Compound & Symmetry & Theory & Result \\
\hline
Mo2HgCaO8 & P2_1/c & r2SCAN+rVV10 & volume per atom 13.0 Å^3/atom \\
Y3Ge4SiBr & Pmmn & r2SCAN+rVV10 & bulk elastic modulus 64 GPa \\